First-principles data

Q: What does HSE06 + SOC give for GaAsSb (Sb fraction 0.25)/AlAs (substrate: AlAs$_{0.875}$Sb$_{0.125}$(001))?
A: The conduction band step from GaAs$_{0.75}$Sb$_{0.25}$ to AlAs is 0.149 eV, the valence band step from AlAs to GaAs$_{0.75}$Sb$_{0.25}$ is 0.862 eV, the calculated band gap E$_{g}$ of GaAs$_{0.75}$Sb$_{0.25}$ is 0.887 eV and the calculated band gap E$_{g}$ of AlAs is 1.90 eV.

Q: What does HSE06 + SOC give for Al$_{0.0625}$Ga$_{0.9375}$As$_{0.4375}$Sb$_{0.5625}$/InAlAs (In fraction 0.0625) (substrate: InP(001))?
A: The conduction band step from Al$_{0.0625}$Ga$_{0.9375}$As$_{0.4375}$Sb$_{0.5625}$ to In$_{0.0625}$Al$_{0.9375}$As is 0.0755 eV, the valence band step from In$_{0.0625}$Al$_{0.9375}$As to Al$_{0.0625}$Ga$_{0.9375}$As$_{0.4375}$Sb$_{0.5625}$ is 0.807 eV, the calculated band gap E$_{g}$ of Al$_{0.0625}$Ga$_{0.9375}$As$_{0.4375}$Sb$_{0.5625}$ is 0.777 eV and the calculated band gap E$_{g}$ of In$_{0.0625}$Al$_{0.9375}$As is 1.66 eV.

Task: estimate the HSE06 + SOC result for In0.5Al0.125Ga0.375As/In0.3125Al0.6875As0.875P0.125 on InP(001).
Answer: conduction band step from In$_{0.5}$Al$_{0.125}$Ga$_{0.375}$As to In$_{0.3125}$Al$_{0.6875}$As$_{0.875}$P$_{0.125}$ 0.696 eV, valence band step from In$_{0.3125}$Al$_{0.6875}$As$_{0.875}$P$_{0.125}$ to In$_{0.5}$Al$_{0.125}$Ga$_{0.375}$As 0.243 eV and calculated band gap E$_{g}$ of In$_{0.5}$Al$_{0.125}$Ga$_{0.375}$As 0.825 eV

Q: What does HSE06 + SOC give for InGaN (In fraction 0.3125)/In$_{0.0625}$Al$_{0.875}$Ga$_{0.0625}$N (substrate: ZnO(0001))?
A: The conduction band step from In$_{0.3125}$Ga$_{0.6875}$N to In$_{0.0625}$Al$_{0.875}$Ga$_{0.0625}$N is 1.66 eV, the calculated band gap E$_{g}$ of In$_{0.3125}$Ga$_{0.6875}$N is 1.98 eV and the calculated band gap E$_{g}$ of In$_{0.0625}$Al$_{0.875}$Ga$_{0.0625}$N is 4.35 eV.

Q: What does HSE06 + SOC give for InGaAs (In fraction 0.25)/InAlP (In fraction 0.5) (substrate: GaAs$_{0.875}$P$_{0.125}$(001))?
A: The conduction band step from In$_{0.25}$Ga$_{0.75}$As to In$_{0.5}$Al$_{0.5}$P is 0.375 eV, the valence band step from In$_{0.5}$Al$_{0.5}$P to In$_{0.25}$Ga$_{0.75}$As is 0.868 eV, the calculated band gap E$_{g}$ of In$_{0.25}$Ga$_{0.75}$As is 0.966 eV and the calculated band gap E$_{g}$ of In$_{0.5}$Al$_{0.5}$P is 2.21 eV.

Q: What does HSE06 + SOC give for InGaN (In fraction 0.25)/AlGaN (Al fraction 0.375) (substrate: GaN(0001))?
A: The conduction band step from In$_{0.25}$Ga$_{0.75}$N to Al$_{0.375}$Ga$_{0.625}$N is 1.09 eV, the calculated band gap E$_{g}$ of In$_{0.25}$Ga$_{0.75}$N is 2.30 eV and the calculated band gap E$_{g}$ of Al$_{0.375}$Ga$_{0.625}$N is 3.88 eV.

Task: estimate the HSE06 + SOC result for In$_{0.5}$Ga$_{0.5}$As$_{0.9375}$P$_{0.0625}$/InAsP (P fraction 0.75) (substrate: InP(001)).
Answer: conduction band step from In$_{0.5}$Ga$_{0.5}$As$_{0.9375}$P$_{0.0625}$ to InAs$_{0.25}$P$_{0.75}$ 0.144 eV, valence band step from InAs$_{0.25}$P$_{0.75}$ to In$_{0.5}$Ga$_{0.5}$As$_{0.9375}$P$_{0.0625}$ 0.252 eV, calculated band gap E$_{g}$ of In$_{0.5}$Ga$_{0.5}$As$_{0.9375}$P$_{0.0625}$ 0.698 eV and calculated band gap E$_{g}$ of InAs$_{0.25}$P$_{0.75}$ 1.09 eV

Q: What does HSE06 + SOC give for InGaAs (In fraction 0.625)/AlAs (substrate: In$_{0.375}$Al$_{0.625}$As(001))?
A: The conduction band step from In$_{0.625}$Ga$_{0.375}$As to AlAs is 0.666 eV, the valence band step from AlAs to In$_{0.625}$Ga$_{0.375}$As is 0.515 eV, the calculated band gap E$_{g}$ of In$_{0.625}$Ga$_{0.375}$As is 0.557 eV and the calculated band gap E$_{g}$ of AlAs is 1.74 eV.

Task: estimate the HSE06 + SOC result for In0.4375Ga0.5625As/In0.5Al0.25Ga0.25P on GaAs(001).
Answer: conduction band step from In$_{0.4375}$Ga$_{0.5625}$As to In$_{0.5}$Al$_{0.25}$Ga$_{0.25}$P 0.657 eV, valence band step from In$_{0.5}$Al$_{0.25}$Ga$_{0.25}$P to In$_{0.4375}$Ga$_{0.5625}$As 0.759 eV, calculated band gap E$_{g}$ of In$_{0.4375}$Ga$_{0.5625}$As 0.784 eV and calculated band gap E$_{g}$ of In$_{0.5}$Al$_{0.25}$Ga$_{0.25}$P 2.20 eV

Task: estimate the HSE06 + SOC result for InGaAs (In fraction 0.5625)/In$_{0.125}$Al$_{0.8125}$Ga$_{0.0625}$As$_{0.5}$Sb$_{0.5}$ (substrate: In$_{0.125}$Al$_{0.8125}$Ga$_{0.0625}$As$_{0.5}$Sb$_{0.5}$(001)).
Answer: conduction band step from In$_{0.5625}$Ga$_{0.4375}$As to In$_{0.125}$Al$_{0.8125}$Ga$_{0.0625}$As$_{0.5}$Sb$_{0.5}$ 1.01 eV, valence band step from In$_{0.125}$Al$_{0.8125}$Ga$_{0.0625}$As$_{0.5}$Sb$_{0.5}$ to In$_{0.5625}$Ga$_{0.4375}$As 0.0362 eV, calculated band gap E$_{g}$ of In$_{0.5625}$Ga$_{0.4375}$As 0.476 eV and calculated band gap E$_{g}$ of In$_{0.125}$Al$_{0.8125}$Ga$_{0.0625}$As$_{0.5}$Sb$_{0.5}$ 1.52 eV

Task: estimate the HSE06 + SOC result for CdSSe (Se fraction 0.375)/Hg$_{0.0625}$Cd$_{0.9375}$S$_{0.25}$Se$_{0.75}$ (substrate: ZnTe(001)).
Answer: conduction band step from CdS$_{0.625}$Se$_{0.375}$ to Hg$_{0.0625}$Cd$_{0.9375}$S$_{0.25}$Se$_{0.75}$ -0.146 eV, valence band step from Hg$_{0.0625}$Cd$_{0.9375}$S$_{0.25}$Se$_{0.75}$ to CdS$_{0.625}$Se$_{0.375}$ -0.153 eV, calculated band gap E$_{g}$ of CdS$_{0.625}$Se$_{0.375}$ 1.67 eV and calculated band gap E$_{g}$ of Hg$_{0.0625}$Cd$_{0.9375}$S$_{0.25}$Se$_{0.75}$ 1.37 eV

Task: estimate the HSE06 + SOC result for InAs/Al0.5Ga0.5As0.25Sb0.75 on InP(001).
Answer: conduction band step from InAs to Al$_{0.5}$Ga$_{0.5}$As$_{0.25}$Sb$_{0.75}$ 1.15 eV, valence band step from Al$_{0.5}$Ga$_{0.5}$As$_{0.25}$Sb$_{0.75}$ to InAs -0.284 eV, calculated band gap E$_{g}$ of InAs 0.319 eV and calculated band gap E$_{g}$ of Al$_{0.5}$Ga$_{0.5}$As$_{0.25}$Sb$_{0.75}$ 1.19 eV

Task: estimate the a dielectric-dependent hybrid + SOC result for β-Ga2O3/β-Al0.5In0.25Ga1.25O3 on β-Al0.5In0.25Ga1.25O3(010).
Answer: conduction band step from β-Ga$_{2}$O$_{3}$ to β-Al$_{0.5}$In$_{0.25}$Ga$_{1.25}$O$_{3}$ 0.234 eV, calculated band gap E$_{g}$ of β-Ga$_{2}$O$_{3}$ 4.99 eV and calculated band gap E$_{g}$ of β-Al$_{0.5}$In$_{0.25}$Ga$_{1.25}$O$_{3}$ 5.13 eV

Q: What does HSE06 + SOC give for In$_{0.5}$Ga$_{0.5}$As$_{0.9375}$Sb$_{0.0625}$/Al$_{0.6875}$Ga$_{0.3125}$As$_{0.5}$Sb$_{0.5}$ (substrate: InP(001))?
A: The conduction band step from In$_{0.5}$Ga$_{0.5}$As$_{0.9375}$Sb$_{0.0625}$ to Al$_{0.6875}$Ga$_{0.3125}$As$_{0.5}$Sb$_{0.5}$ is 1.02 eV, the valence band step from Al$_{0.6875}$Ga$_{0.3125}$As$_{0.5}$Sb$_{0.5}$ to In$_{0.5}$Ga$_{0.5}$As$_{0.9375}$Sb$_{0.0625}$ is -0.0223 eV, the calculated band gap E$_{g}$ of In$_{0.5}$Ga$_{0.5}$As$_{0.9375}$Sb$_{0.0625}$ is 0.562 eV and the calculated band gap E$_{g}$ of Al$_{0.6875}$Ga$_{0.3125}$As$_{0.5}$Sb$_{0.5}$ is 1.56 eV.

Q: What does HSE06 + SOC give for Ge/GaAsP (P fraction 0.5) (substrate: GaAs(110)) (remark: this method failed a lab check: barrier for electrons)?
A: The conduction band step from Ge to GaAs$_{0.5}$P$_{0.5}$ is 0.183 eV.

Q: What does HSE06 + SOC give for CdTe/Cd0.25Mg0.75Te on CdTe(001)?
A: The conduction band step from CdTe to Cd$_{0.25}$Mg$_{0.75}$Te is 0.685 eV, the valence band step from Cd$_{0.25}$Mg$_{0.75}$Te to CdTe is 0.477 eV, the calculated band gap E$_{g}$ of CdTe is 1.27 eV and the calculated band gap E$_{g}$ of Cd$_{0.25}$Mg$_{0.75}$Te is 2.43 eV.

Task: estimate the a dielectric-dependent hybrid + SOC result for β-(Al0.25Ga0.75)2O3/β-AlGaO3 (substrate: β-(Al0.25Ga0.75)2O3(001)).
Answer: conduction band step from β-(Al0.25Ga0.75)2O3 to β-AlGaO3 0.512 eV, calculated band gap E$_{g}$ of β-(Al0.25Ga0.75)2O3 5.55 eV and calculated band gap E$_{g}$ of β-AlGaO$_{3}$ 6.19 eV

Q: What does a dielectric-dependent hybrid + SOC give for β-Al$_{0.25}$In$_{0.25}$Ga$_{1.5}$O$_{3}$/β-Ga$_{2}$O$_{3}$ (substrate: β-Ga$_{2}$O$_{3}$(010))?
A: The conduction band step from β-Al$_{0.25}$In$_{0.25}$Ga$_{1.5}$O$_{3}$ to β-Ga$_{2}$O$_{3}$ is -0.00390 eV, the calculated band gap E$_{g}$ of β-Al$_{0.25}$In$_{0.25}$Ga$_{1.5}$O$_{3}$ is 5.02 eV and the calculated band gap E$_{g}$ of β-Ga$_{2}$O$_{3}$ is 5.04 eV.

Task: estimate the HSE06 + SOC result for GeSn (Sn fraction 0.125)/Ge (substrate: Ge$_{0.9}$Sn$_{0.1}$(110)).
Answer: conduction band step from Ge$_{0.875}$Sn$_{0.125}$ to Ge 0.0217 eV, valence band step from Ge to Ge$_{0.875}$Sn$_{0.125}$ 0.112 eV, calculated band gap E$_{g}$ of Ge$_{0.875}$Sn$_{0.125}$ 0.295 eV and calculated band gap E$_{g}$ of Ge 0.429 eV

Q: What does HSE06 + SOC give for InAsSb (Sb fraction 0.125)/AlSb (substrate: InAs(001))?
A: The conduction band step from InAs$_{0.875}$Sb$_{0.125}$ to AlSb is 1.35 eV, the valence band step from AlSb to InAs$_{0.875}$Sb$_{0.125}$ is -0.0634 eV, the calculated band gap E$_{g}$ of InAs$_{0.875}$Sb$_{0.125}$ is 0.136 eV and the calculated band gap E$_{g}$ of AlSb is 1.42 eV.

Q: What does HSE06 + SOC give for In$_{0.8125}$Al$_{0.1875}$As$_{0.875}$Sb$_{0.125}$/InAlSb (In fraction 0.25) (substrate: In$_{0.25}$Al$_{0.75}$Sb(110))?
A: The conduction band step from In$_{0.8125}$Al$_{0.1875}$As$_{0.875}$Sb$_{0.125}$ to In$_{0.25}$Al$_{0.75}$Sb is 1.49 eV, the valence band step from In$_{0.25}$Al$_{0.75}$Sb to In$_{0.8125}$Al$_{0.1875}$As$_{0.875}$Sb$_{0.125}$ is -0.150 eV, the calculated band gap E$_{g}$ of In$_{0.8125}$Al$_{0.1875}$As$_{0.875}$Sb$_{0.125}$ is 0.0716 eV and the calculated band gap E$_{g}$ of In$_{0.25}$Al$_{0.75}$Sb is 1.41 eV.

Q: What does HSE06 + SOC give for Ge/Al0.5625Ga0.4375As0.875Sb0.125 on GaAs(110) (remark: this method failed a lab check: barrier for electrons)?
A: The conduction band step from Ge to Al$_{0.5625}$Ga$_{0.4375}$As$_{0.875}$Sb$_{0.125}$ is 0.206 eV.

Task: estimate the HSE06 + SOC result for In0.6875Ga0.3125As/In0.3125Al0.6875As on In0.25Ga0.75As(110).
Answer: conduction band step from In$_{0.6875}$Ga$_{0.3125}$As to In$_{0.3125}$Al$_{0.6875}$As 0.808 eV, valence band step from In$_{0.3125}$Al$_{0.6875}$As to In$_{0.6875}$Ga$_{0.3125}$As 0.513 eV, calculated band gap E$_{g}$ of In$_{0.6875}$Ga$_{0.3125}$As 0.534 eV and calculated band gap E$_{g}$ of In$_{0.3125}$Al$_{0.6875}$As 1.85 eV

Task: estimate the HSE06 + SOC result for InGaN (In fraction 0.125)/InGaN (In fraction 0.375) (substrate: In$_{0.375}$Ga$_{0.625}$N(0001)).
Answer: conduction band step from In$_{0.125}$Ga$_{0.875}$N to In$_{0.375}$Ga$_{0.625}$N -0.438 eV, calculated band gap E$_{g}$ of In$_{0.125}$Ga$_{0.875}$N 2.41 eV and calculated band gap E$_{g}$ of In$_{0.375}$Ga$_{0.625}$N 1.87 eV

Task: estimate the HSE06 + SOC result for InGaAs (In fraction 0.25)/In$_{0.25}$Al$_{0.6875}$Ga$_{0.0625}$As (substrate: In$_{0.25}$Ga$_{0.75}$As(001)).
Answer: conduction band step from In$_{0.25}$Ga$_{0.75}$As to In$_{0.25}$Al$_{0.6875}$Ga$_{0.0625}$As 0.669 eV, valence band step from In$_{0.25}$Al$_{0.6875}$Ga$_{0.0625}$As to In$_{0.25}$Ga$_{0.75}$As 0.373 eV, calculated band gap E$_{g}$ of In$_{0.25}$Ga$_{0.75}$As 0.883 eV and calculated band gap E$_{g}$ of In$_{0.25}$Al$_{0.6875}$Ga$_{0.0625}$As 1.92 eV

Q: What does HSE06 + SOC give for In$_{0.25}$Ga$_{0.75}$As$_{0.6875}$Sb$_{0.3125}$/In$_{0.0625}$Al$_{0.625}$Ga$_{0.3125}$As$_{0.4375}$Sb$_{0.5625}$ (substrate: InP(001))?
A: The conduction band step from In$_{0.25}$Ga$_{0.75}$As$_{0.6875}$Sb$_{0.3125}$ to In$_{0.0625}$Al$_{0.625}$Ga$_{0.3125}$As$_{0.4375}$Sb$_{0.5625}$ is 0.769 eV, the valence band step from In$_{0.0625}$Al$_{0.625}$Ga$_{0.3125}$As$_{0.4375}$Sb$_{0.5625}$ to In$_{0.25}$Ga$_{0.75}$As$_{0.6875}$Sb$_{0.3125}$ is 0.127 eV, the calculated band gap E$_{g}$ of In$_{0.25}$Ga$_{0.75}$As$_{0.6875}$Sb$_{0.3125}$ is 0.550 eV and the calculated band gap E$_{g}$ of In$_{0.0625}$Al$_{0.625}$Ga$_{0.3125}$As$_{0.4375}$Sb$_{0.5625}$ is 1.45 eV.

Task: estimate the HSE06 + SOC result for SiGe (Ge fraction 0.34375)/SiGe (Ge fraction 0.21875) (substrate: Si$_{0.875}$Ge$_{0.125}$(001)).
Answer: conduction band step from Si$_{0.65625}$Ge$_{0.34375}$ to Si$_{0.78125}$Ge$_{0.21875}$ -0.0492 eV, valence band step from Si$_{0.78125}$Ge$_{0.21875}$ to Si$_{0.65625}$Ge$_{0.34375}$ 0.129 eV, calculated band gap E$_{g}$ of Si$_{0.65625}$Ge$_{0.34375}$ 0.936 eV and calculated band gap E$_{g}$ of Si$_{0.78125}$Ge$_{0.21875}$ 1.02 eV

Task: estimate the HSE06 + SOC result for GaN/InGaN (In fraction 0.375) (substrate: In$_{0.25}$Ga$_{0.75}$N(10$\bar{1}$0)).
Answer: conduction band step from GaN to In$_{0.375}$Ga$_{0.625}$N -0.673 eV, calculated band gap E$_{g}$ of GaN 2.73 eV and calculated band gap E$_{g}$ of In$_{0.375}$Ga$_{0.625}$N 1.94 eV

Q: What does HSE06 + SOC give for InAs/AlAs$_{0.5}$P$_{0.0625}$Sb$_{0.4375}$ (substrate: InP(001))?
A: The conduction band step from InAs to AlAs$_{0.5}$P$_{0.0625}$Sb$_{0.4375}$ is 0.979 eV, the valence band step from AlAs$_{0.5}$P$_{0.0625}$Sb$_{0.4375}$ to InAs is 0.207 eV, the calculated band gap E$_{g}$ of InAs is 0.319 eV and the calculated band gap E$_{g}$ of AlAs$_{0.5}$P$_{0.0625}$Sb$_{0.4375}$ is 1.50 eV.

Q: What does HSE06 + SOC give for InGaAs (In fraction 0.5)/Al$_{0.375}$Ga$_{0.625}$As$_{0.625}$Sb$_{0.375}$ (substrate: InP(001))?
A: The conduction band step from In$_{0.5}$Ga$_{0.5}$As to Al$_{0.375}$Ga$_{0.625}$As$_{0.625}$Sb$_{0.375}$ is 0.713 eV, the valence band step from Al$_{0.375}$Ga$_{0.625}$As$_{0.625}$Sb$_{0.375}$ to In$_{0.5}$Ga$_{0.5}$As is -0.144 eV, the calculated band gap E$_{g}$ of In$_{0.5}$Ga$_{0.5}$As is 0.652 eV and the calculated band gap E$_{g}$ of Al$_{0.375}$Ga$_{0.625}$As$_{0.625}$Sb$_{0.375}$ is 1.22 eV.

Q: What does HSE06 + SOC give for GaAsSb (Sb fraction 0.875)/AlAs (substrate: In$_{0.41}$Al$_{0.59}$As(001))?
A: The conduction band step from GaAs$_{0.125}$Sb$_{0.875}$ to AlAs is -0.257 eV, the valence band step from AlAs to GaAs$_{0.125}$Sb$_{0.875}$ is 1.30 eV, the calculated band gap E$_{g}$ of GaAs$_{0.125}$Sb$_{0.875}$ is 0.675 eV and the calculated band gap E$_{g}$ of AlAs is 1.71 eV.

Q: What does HSE06 + SOC give for InGaAs (In fraction 0.25)/GaAsSb (Sb fraction 0.25) (substrate: GaAs$_{0.75}$Sb$_{0.25}$(001))?
A: The conduction band step from In$_{0.25}$Ga$_{0.75}$As to GaAs$_{0.75}$Sb$_{0.25}$ is 0.224 eV, the valence band step from GaAs$_{0.75}$Sb$_{0.25}$ to In$_{0.25}$Ga$_{0.75}$As is -0.233 eV, the calculated band gap E$_{g}$ of In$_{0.25}$Ga$_{0.75}$As is 0.871 eV and the calculated band gap E$_{g}$ of GaAs$_{0.75}$Sb$_{0.25}$ is 0.863 eV.